{"compound": "Cl1 Cs4 F2 I1", "space_group": "P4/mnc", "method": "LDA", "hole eff. mass (directional harmonic avg.) [m0]": 0.971}
{"compound": "Al1 In1 Sb2", "space_group": "P-4m2", "system": "-1.5% biaxial strain in the (001) plane", "method": "GW (G0W0 from PBE)", "theoretical band gap Eg [eV]": 1.10}
{"compound": "mercurous bromide (HgBr)", "space_group": "I4/mmm", "method": "GW (G0W0 from PBE)", "theoretical lowest direct band-gap energy E_dir [eV]": 3.646}
{"compound": "β-tin silicon", "system": "+4.5% uniaxial strain along [110]", "method": "PBEsol", "DOS near EF (about ±0.2 eV) [states/eV per atom]": 0.365, "average Fermi velocity [10⁵ m/s]": 12.93, "energy difference ΔE with respect to the unstrained lattice [meV atom⁻¹]": 13.14, "stress along the uniaxial loading direction (positive for tension) [GPa]": 5.952}
{"compound": "Ge2 Sb1 Sc1 Te5", "space_group": "P3m1", "system": "+2% biaxial strain in the (0001) plane", "method": "rev-vdW-DF2", "energy difference ΔE with respect to the unstrained lattice [meV atom⁻¹]": 5.750, "⟨σ∥⟩ (tension positive) [GPa]": 1.539}
{"compound": "Mn1 W1", "space_group": "Cmmm", "method": "PBEsol", "cell parameter a [Å]": 3.099, "cell parameter along the b axis [Å]": 4.281, "unit-cell edge length c [Å]": 4.053, "ρ_calc [g/cc]": 14.75, "average distance from each atom to its closest neighbor [Å]": 2.551}
{"compound": "rutile hafnium oxide", "space_group": "P4_2/mnm", "system": "+3% uniaxial strain along [110]", "method": "GLLB-SC", "hole eff. mass (directional harmonic avg.) [m0]": 2.588}
{"compound": "Zr2AgCu3", "space_group": "P3m1", "method": "r²SCAN", "ρ_calc [g/cc]": 8.034, "average distance from each atom to its closest neighbor [Å]": 2.700, "cell parameter a [Å]": 2.934, "unit-cell edge length c [Å]": 13.33, "mean distance between the zirconium site and the 12 closest atoms [Å]": 2.917}
{"compound": "K2 O7 S2 V1", "space_group": "P2_12_12", "method": "PBE+U", "theoretical k-mesh bandgap (can be wider than the actual bandgap, values under 0.1 eV given as 0) [eV]": 2.12}
{"compound": "Hg1 S3 Se2 Zn4", "space_group": "Cm", "system": "+1% biaxial strain in the (0001) plane", "method": "WC", "mean atomic volume [Å³/atom]": 22.2}
{"compound": "Cs1 I6 Rb1 Te1", "space_group": "F-43m", "system": "+4.5% uniaxial strain along [001], other dimensions held", "method": "SCAN", "remark": "doubtful", "hole eff. mass (directional harmonic avg.) [m0]": 0.783}
{"compound": "distrontium rhodate (Sr2RhO4)", "space_group": "I4/mmm", "method": "PBE", "DOS near EF (about ±0.2 eV) [states/eV per atom]": 0.435, "spin polarization around the Fermi energy [%]": -47.50, "highest spin moment of any atom [Bohr magnetons]": 0.662}